First-principles data

(001)-oriented MgSn2 surface in C2/m, #12, 8.6 Å slab
functional: DFT-PBEsol
mean density of states in a window of roughly ±0.2 eV centred on EF: 0.277 states/eV per atom

CuAlSeS in Cc
functional: DFT-r2SCAN
effective mass of electrons: 0.20 m₀